Simulation summary

freestanding Hf0.5Zr0.5O2 membrane with (010) faces and 6 cation layers, derived from the monoclinic P21/c polymorph, alternating planes of hafnium and zirconium, lateral lattice allowed to relax, areas as originally cut, pristine surfaces | HSE06 on r2SCAN+rVV10 geometries (remark: not checked against measurements; the k-mesh can miss a band edge) | electron affinity (from the bulk band edge, face with the higher vacuum level): 3.55 eV | electron affinity (from the bulk band edge, face with the lower vacuum level): 3.52 eV
freestanding HfO2 membrane with (101) faces and 7 cation layers, derived from the monoclinic P21/c polymorph, zero adsorbate coverage | HSE06 on r2SCAN+rVV10 geometries (remark: not checked against measurements; the k-mesh can miss a band edge) | electron affinity (from the bulk band edge, mean of both faces): 1.36 eV